First-principles data

r2SCAN+U predicts that trigonal PtMnGeO6 (P-31c) has an rms vibrational amplitude of manganese in the c direction at 298 K of 0.051 Å, a root-mean-square displacement of manganese perpendicular to the c axis at 298 K of 0.050 Å, an rms vibrational amplitude of platinum in the c direction at 298 K of 0.049 Å, a root-mean-square displacement of platinum perpendicular to the c axis at 298 K of 0.042 Å, an rms vibrational amplitude of germanium in the c direction at 298 K of 0.059 Å and a root-mean-square displacement of germanium perpendicular to the c axis at 298 K of 0.049 Å.
HSE06 + spin-orbit coupling predicts that n-type carriers in half-Heusler SnInLi has a thermoelectric power (TEP) at 600 K with doping of 1e+18 per cubic centimetre of -49 μV K⁻¹, a thermoelectric power (TEP) at 600 K with doping of 1e+19 per cubic centimetre of -54 μV K⁻¹, a thermoelectric power (TEP) at 600 K with doping of 1e+20 per cubic centimetre of -80 μV K⁻¹ and a thermoelectric power (TEP) at 600 K with doping of 1e+21 per cubic centimetre of -65 μV K⁻¹.
r²SCAN gives Ba5Er8Zn4O21 (I4/m) an rms vibrational amplitude of barium in the c direction at 298 K of 0.078 Å, a root-mean-square displacement of barium perpendicular to the c axis at 298 K of 0.083 Å, an rms vibrational amplitude of erbium in the c direction at 298 K of 0.062 Å, a root-mean-square displacement of erbium perpendicular to the c axis at 298 K of 0.062 Å, an rms vibrational amplitude of zinc in the c direction at 298 K of 0.073 Å and a root-mean-square displacement of zinc perpendicular to the c axis at 298 K of 0.072 Å.
r2SCAN+U predicts that tetragonal TiCrSbO6 (P4_2nm) has an average Cr vibrational frequency ωav of 315 cm-1, an average Ti vibrational frequency ωav of 304 cm-1, an average Sb vibrational frequency ωav of 237 cm-1 and an average O vibrational frequency ωav of 477 cm-1.